| Formula | Case | Theory | Remark | Quadrupole coupling C_Q of ¹⁷O [MHz] |
|---|---|---|---|---|
| a-InGaZnO₄ model prepared by cooling at 3 K/ps | O atom (bonded to 3 In and 1 Zn; 3.40 Å from the defect) at an O vacancy holding two H (charge +2; as one H on metal and a hydroxyl; the missing O was bonded to 1 In, 1 Ga and 2 Zn; nearest metals Ga at 1.9 Å, Zn at 2.1 Å, Zn at 2.5 Å, In at 2.6 Å and Ga at 3.5 Å) | HSE06 on r2SCAN geometries | such values missed their lab check; a learned potential made the glass; includes a lasting rearrangement of the glass | -2.56 |